{"compound": "HoH2O2Cl", "space_group": "P21/m", "system": "(010) surface, 3.6 Å film", "method": "HLE17", "VBM depth below vacuum [eV]": 8.54}
{"compound": "titanium trialuminide", "space_group": "I4/mmm", "system": "Al-site Pt (site 4 of 5), doped with 4.17% platinum", "method": "HSE06", "average DOS within approximately ±0.4 eV of the Fermi level [states/eV per atom]": 0.336}
{"compound": "CrRb2F6", "space_group": "Fm-3m", "system": "neutral Rb self-interstitial, 36-atom host supercell", "method": "r2SCAN", "average DOS within approximately ±0.4 eV of the Fermi level [states/eV per atom]": 0.185, "electron spin polarization in an energy window around EF [%]": 100, "net spin magnetisation per cell [Bohr magnetons]": 9, "largest atomic spin magnetic moment [Bohr magnetons]": 2.059}
{"compound": "Zn2AgZr", "space_group": "Fm-3m", "system": "(110) face, 11.3 Å thick film", "method": "PBEsol", "E_surf [J/m^2]": 1.52}
{"compound": "Hf3RhCoCuAl3", "space_group": "P-6", "system": "neutral Al-on-Hf antisite, 27-atom cell, from the pure elements", "method": "PBEsol", "defect formation enthalpy ΔHf [eV]": 0.93}
{"compound": "IrRu2", "space_group": "P-3m1", "system": "(10-10) face, 4.7 Å thick film", "method": "PBEsol", "calculated bandgap [eV]": 0.00}
{"compound": "Sc2CdSe4", "space_group": "I41/amd", "system": "Ca substituting for Sc, 1 in 8", "method": "PBEsol", "substitution energy E_sub [eV]": 1.18}
{"compound": "Nb4CuNiAl6", "space_group": "P2/m", "method": "HSE06", "calculated bandgap [eV]": 0.00}
{"compound": "GaSH", "space_group": "P1", "system": "Ga-site Cd (site 2 of 2), 1 of 8 replaced", "method": "r²SCAN+D3(BJ)", "net spin magnetisation per cell [Bohr magnetons]": 1, "largest atomic spin magnetic moment [Bohr magnetons]": 0.106}
{"compound": "MoNb2ZrN4", "space_group": "P3m1", "system": "(11-20) face, 4.5 Å thick film", "method": "HSE06", "average DOS within approximately ±0.2 eV of the Fermi level [states/eV per atom]": 0.364}
{"compound": "half-Heusler VRuSb", "space_group": "F-43m", "system": "(110) surface, 10.6 Å film", "method": "r2SCAN", "CBM depth below vacuum [eV]": 4.28}
{"compound": "MnIr3", "space_group": "Pm-3m", "system": "(111) surface, 6.5 Å film", "method": "BEEF-vdW", "calculated bandgap [eV]": 0.00}
{"compound": "AlAgZr2", "space_group": "I4/mmm", "method": "MACE-MPA-0 (machine-learned potential)", "remark": "without LO-TO splitting", "maximum zone-center phonon frequency (no LO-TO splitting) [cm^-1]": 261}
{"compound": "SnZnNi6", "space_group": "P-6m2", "system": "neutral antisite Zn on the Ni sublattice (site 2 of 2), 24-atom host supercell", "method": "PBEsol", "remark": "doubtful", "net spin magnetisation per cell [Bohr magnetons]": 0.000}
{"compound": "Ga3MnCa3Ge2", "space_group": "P-62m", "system": "(10-10) face, 12.0 Å thick film", "method": "HSE06", "average DOS within approximately ±0.2 eV of the Fermi level [states/eV per atom]": 0.289, "electron spin polarization in an energy window around EF [%]": -18.30, "largest atomic spin magnetic moment [Bohr magnetons]": 4.329}
{"compound": "In2PdIrMg4", "space_group": "P-6m2", "system": "neutral Ir-site vacancy, 32-atom supercell, elemental reference states", "method": "SG4", "remark": "doubtful: it includes the strain energy of another functional's geometry", "defect formation enthalpy ΔHf [eV]": 1.50}
{"compound": "In2Bi2Sb2Te9", "space_group": "C2/m", "system": "atomically thin sheet, number of layers: 1", "method": "LDA", "remark": "doubtful: it includes the strain energy of another functional's geometry", "formation energy per atom [eV per atom]": -0.14}
{"compound": "PtCuSrGe2", "space_group": "I-4m2", "system": "(100) face, 10.7 Å thick film", "method": "PET-OMAD-S (machine-learned potential)", "E_surf [J/m^2]": 0.90}
{"compound": "InCo4O8", "space_group": "F-43m", "method": "r2SCAN", "average DOS within approximately ±0.4 eV of the Fermi level [states/eV per atom]": 0.741, "electron spin polarization in an energy window around EF [%]": -44.16, "largest atomic spin magnetic moment [Bohr magnetons]": 0.181}
{"compound": "Au2AgIn", "space_group": "I-4m2", "system": "(100) surface, 4.1 Å film", "method": "r²SCAN+SOC", "remark": "doubtful", "work function Φ [eV]": 4.22}
{"compound": "ScNi6Si6", "space_group": "P-31m", "system": "Mn substituting for Ni, 1 in 18", "method": "r2SCAN", "average DOS within approximately ±0.4 eV of the Fermi level [states/eV per atom]": 0.514}
{"compound": "V2Ti2HfN5", "space_group": "I4/mmm", "method": "PBEsol", "average DOS within approximately ±0.2 eV of the Fermi level [states/eV per atom]": 0.544, "Voigt–Reuss–Hill shear modulus [GPa]": 178.6, "Young's modulus E in the Hill approximation [GPa]": 446.6, "C11 [GPa]": 547.8, "C12 [GPa]": 243.8, "C13 [GPa]": 124.9}
{"compound": "Hf2Ta3Nb3C8", "space_group": "C2/m", "system": "Mn substituting for Hf, 1 in 4", "method": "r²SCAN+rVV10", "remark": "doubtful: it includes the strain energy of another functional's geometry", "substitution energy E_sub [eV]": 3.39}
{"compound": "Ni3La2Ge", "space_group": "P-6m2", "system": "(11-20) face, 6.1 Å thick film", "method": "HISS", "average DOS within approximately ±0.2 eV of the Fermi level [states/eV per atom]": 0.620}
{"compound": "La3Al2O7", "space_group": "I4/mmm", "system": "Pb substituting for Al, 1 in 8", "method": "SevenNet-0 (machine-learned potential)", "substitution energy E_sub [eV]": 6.08}
{"compound": "Zr3Fe", "space_group": "P4/mmm", "system": "(110) surface, 9.0 Å film", "method": "MS-B86bl", "remark": "doubtful", "work function Φ [eV]": 3.71}
{"compound": "Cr4Mo3", "space_group": "I4/mmm", "method": "PET-OMat-S (machine-learned potential)", "average volume per atom [A^3/atom]": 13.5}
{"compound": "BeZnGe2As4", "space_group": "I-4", "system": "(100) surface, 11.0 Å film", "method": "HISS", "CBM depth below vacuum [eV]": 4.16}
{"compound": "LaRhNiAl2", "space_group": "P4/nmm", "method": "BEEF-vdW", "remark": "doubtful: it includes the strain energy of another functional's geometry", "formation energy per atom [eV per atom]": -0.73}
{"compound": "In2TeS4", "space_group": "I4/m", "system": "(100) face, 3.6 Å thick film", "method": "WC", "remark": "doubtful: it includes the strain energy of another functional's geometry", "E_surf [J/m^2]": 0.48}
{"compound": "CaCu2SiTe4", "space_group": "Fmm2", "method": "PBEsol", "average volume per atom [A^3/atom]": 28.7}
{"compound": "Sr2MgPoO6", "space_group": "C2/m", "system": "Te substituting for Po, 1 in 4", "method": "CAM-B3LYP", "remark": "doubtful: the cell isn't fully relaxed", "calculated maximum bandgap in the neighbourhood of the Fermi energy [eV]": 6.098, "calculated electronic gap between occupied and empty levels [eV]": 6.098}